Simulation summary

dielectric-dependent range-separated hybrid r²SCAN predicts that O on Se's site beside O on Se's site in the same plane in free-standing monolayer 2H-WSe2 has a most stable charge with Fermi level in mid gap of 0.00 e and an only stable charge of 0.00 e.